rhombohedral KNbO₃ in R3m by r2SCAN meta-GGA => largest squared coupling factor of the longitudinal thickness mode 56.2 %, highest longitudinal piezoelectric stress constant 7.37 C/m², maximum e31,f 14.82 C/m², maximum piezoelectric voltage constant g_33 114.0 mV m/N, maximum energy harvesting figure of merit e31,f²/ε 135.8 GPa, d_h 21.5 pC/N